DFT results

1. Ca2RuAgO6 (R3): GGA-PBEsol a 5.592 angstrom, unit-cell parameter c 13.81 angstrom, volumetric mass density 5.128 g/cc, mean nearest-neighbour (NN) spacing 2.010 angstrom